Simulation summary

formula	symmetry	method	modulus of rigidity (Hill average) [GPa]	Hill Young's modulus E_H [GPa]	C11 [GPa]	C12 [GPa]	C44 [GPa]	Poisson's ratio (Hill)
Mg3ZnSe4	Pm-3m	PET-OMat-S (machine-learned potential)	38.95	95.53	109.9	32.34	39.07	0.226